Task: estimate the rev-vdW-DF2 result for atomic fluorine adsorbed on the Al–Ni-terminated (110) surface of NiAl (F at its most stable site, 1.4 atoms/nm²) (remark: has an imaginary mode, so a lower structure may lie near).
Answer: vertical offset of F above the highest atoms of the clean substrate 1.94 Å, distance from the fluorine atom to its nearest aluminum neighbor 1.70 Å and net Bader charge of F -0.86 e

Q: What does r²SCAN on r²SCAN+rVV10 geometries give for the reaction Si-O + H2O → Si-OH + H-O of one molecule with one Si-O bond in amorphous phase of MgSiO₃ (attack on the Si of one SiO4 unit, at a 1.71 Å bond selected for a low-lying product, leaving O shared by 2 Si and 1 Mg at 112° and 112° to that bond) (remark: barely checked against measurements; a learned potential made the glass; other bonds change too; probably about 0.2 eV too low, to judge by coupled cluster on molecules; the search is unsure in glasses with a metal; includes the molecule's move from another atom, where it may react more easily)?
A: The transition-state energy above the molecule's lowest state beside the bond is 2.48 eV.

Q: What does rev-vdW-DF2 give for scission of surface-bound CHOH into surface-bound CH and OH on Ru(0001)?
A: The length of the breaking C-O bond in the transition state is 1.99 Å, the transition-state imaginary-mode wavenumber with immobile slab atoms, sign dropped is 366 cm^-1, the Bader charge on the adsorbate in the transition state (net) is -0.64 e and the ZPE(TS) − ZPE(reactant state) is -0.07 eV.

Task: estimate the r²SCAN result for an In atom (with a share of the trapped electrons; neighbours O at 2.16, 2.22, 2.23 and 2.34 Å; nearest metal Zn at 2.61 Å; 1.88 Å from the defect) at an O vacancy holding one H (charge -1; as H on metal; the missing O was bonded to 2 In and 1 Ga; nearest metals Zn at 1.5 Å, In at 1.9 Å, Zn at 2.1 Å, Zn at 2.6 Å and Ga at 3.0 Å) in a-InGaZnO₄ (cooling rate 270 K/ps) (remark: a learned potential made the glass; metals trap two of the electrons, and in HSE06 such forms are almost never as stable as charge +1; includes a lasting rearrangement of the glass).
Answer: gain ΔN_s in sphere-integrated s-state occupation, referenced to the same atom in the defect-free system 0.13

Q: What does GGA-PBEsol give for chromium replacing molybdenum at the pure screw (1/2)⟨111⟩ dislocation in molybdenum [Im3̄m, #229] (b = 1/2⟨111⟩, line direction ⟨111⟩, defect spacing of 8.1 Å along the line) (remark: the same calculation in r2SCAN missed its lab check in other metals)?
A: The E_b to the dislocation, positive if attractive is 0.10 eV.

Q: What does r²SCAN give for the L12 Al3Sc(111) / 8.1 O atoms per nm² / L12 Al3Sc(111) junction (listed from the bottom up, close-packed rows parallel, the two leads aligned) (remark: an idealized interface; a lower structure may exist)?
A: The σ_Bader(O) is -14.6 e/nm².

Q: What does ωB97M-V/SMD//B3LYP-D4 give for the first transition state in the aqueous cleavage of the Si-O bond of Si(OH)3-OSiH3 (a cluster model of SiO2) by HF (2 further explicit waters, etchant at 1 mol/L, associative path; at this point: Si-F forms and 2 H transfers)?
A: The Si–O(leaving group) Wiberg bond index is 0.64, the intrinsic atomic orbital partial charge on the central silicon atom is 1.91 e, the IAO atomic charge on the departing O atom is -1.04 e and the Wiberg index for the partially formed Si-F bond is 0.24.

Task: estimate the DD-r²SCAN result for a Fᵢ-Hᵢ pair in α-quartz silica [P3₂21, #154] (global-minimum configuration found for each charge state) (remark: the supercell may bias an open shell's anisotropy; not checked against measurements).
Answer: lowest diagonal component of the elastic dipole tensor in its principal axes, for charge state +1 and a Fermi level at the valence band edge (positive if it swells the crystal) -4.0 eV, middle of the three eigenvalues of the elastic dipole P, charge state q = +1, Fermi level pinned at the VBM, P > 0 for expansion -0.9 eV and maximum principal elastic dipole, charge +1, E_F − E_VBM = 0 (positive for expansion) 11.9 eV

Q: What does ωB97M-V//PBE0-D3(BJ) give for the gas-phase reaction AlMe(OH)2 → AlMe(OH) + OH (remark: not checked against measurements)?
A: The bond dissociation enthalpy at 298 K is 545.3 kJ mol⁻¹, the reaction Gibbs energy, Δ_rG, at T = 298 K and p = 1 bar is 499 kJ mol⁻¹, the reaction Gibbs energy, Δ_rG, at T = 500 K and p = 1 bar is 468 kJ mol⁻¹ and the reaction Gibbs energy, Δ_rG, at T = 700 K and p = 1 bar is 437 kJ mol⁻¹.

Q: What does LAK on r²SCAN geometries give for P-doped Si₃Ge (P-4m2, 2.08% of Ge sites substituted, 2.5×10²⁰ cm⁻³) (periodically doped ordered alloy, neutral impurities, r2SCAN cell parameters from before doping, excluding SOC) (remark: the same calculation in HSE06 missed its lab check)?
A: The calculated ΔE_g (undoped host, same electron density, jellium background) is 0.002 eV.

Task: estimate the HSE result for C on N's site next to interstitial O in beta-Si3N4 [P63/m] (in its lowest form at each charge) (remark: not checked against measurements).
Answer: Ω_rel for q = +1 with E_F at the valence-band maximum 12.9 Å3, relaxation volume for q = +1, E_F at the CBM 15.1 Å3, sensitivity of the defect formation energy to biaxial tensile strain in the (001) plane, charge state +1, electron chemical potential at the VBM -495 meV/%, lowest slope of formation energy vs. tensile strain among defect orientations, uniaxial stress along [100], charge +1, Fermi level at the valence band maximum -180 meV/% and strain coefficient of the formation energy (tension positive) for uniaxial loading along [100] with free lateral relaxation, most positive over orientations, charge +1, Fermi level at E_V -102 meV/%

Q: What does transition-state theory on rev-vdW-DF2//r²SCAN+rVV10 give for the reaction RuCpEt(CO)2 → C9H9O2Ru* + H* (by C-H scission; RuCpEt(CO)2 = dicarbonyl(cyclopentadienyl)(ethyl)ruthenium) on clean (110) facet of W (in-plane cell area 1.13 nm², pressure of the gas 10 Pa) (remark: this method missed its lab check on sticking probabilities)?
A: The log10(r_net / s⁻¹) per site at 150 °C, competing reactions neglected is 4.2, the log10(r_net / s⁻¹) per site at 250 °C, competing reactions neglected is 4.2, the log10(r_net / s⁻¹) per site at 350 °C, competing reactions neglected is 4.1 and the log10(r_net / s⁻¹) per site at 450 °C, competing reactions neglected is 4.1.

Task: estimate the LAK on r²SCAN geometries result for an O atom (bonded to 3 Ga; to 3 Ga and 1 Zn without the defect; 3.04 Å from the defect) at an O vacancy holding one H (charge +1; as H on metal; the missing O was bonded to 1 In and 2 Ga; nearest metals Ga at 1.9 Å, In at 2.5 Å, Ga at 2.9 Å, Ga at 2.9 Å and Ga at 3.3 Å) in amorphous In-Ga-Zn-O (In:Ga:Zn = 1:4:1) (remark: such values missed their lab check; a learned potential made the glass).
Answer: ¹⁷O QCC (C_Q) 4.45 MHz

Task: estimate the LC-ωPBE-D3(BJ)/SMD//B3LYP-D4 with no outer waters result for the reaction [TaF₅(H₂O)₂] + F⁻ ⇌ [TaF₆]⁻ + 2 H₂O in aqueous solution (remark: the same calculation in ωB97M-V/SMD missed its lab check; the method's mean absolute error on like measurements is 8.8 log units).
Answer: decadic logarithm of the complexation constant at 25 °C 30.7

Task: estimate the r²SCAN on r²SCAN+rVV10 geometries result for a C atom (bonded to H and 2 C; one of 2 alike) of gaseous bis(hexafluoroacetylacetonato)palladium (Pd(hfac)2) (molecule in vacuo).
Answer: Bader atomic charge q(C) in the electronic ground state 0.23 e and Bader charge on C in the core-hole state, including the charge of the hole -1.24 e

Task: estimate the HSE06 on r²SCAN geometries result for an O atom (bonded to 4 Zn; 2.42 Å from the defect) at interstitial H (charge -1; as H on metal; nearest metals In at 1.8 Å, Zn at 1.9 Å, In at 2.5 Å, In at 2.8 Å and Zn at 2.8 Å) in amorphous In-Zn-O with In:Zn = 1:1 (remark: such values missed their lab check; a learned potential made the glass; usually not the lowest form at this charge).
Answer: ¹⁷O QCC (C_Q) 2.72 MHz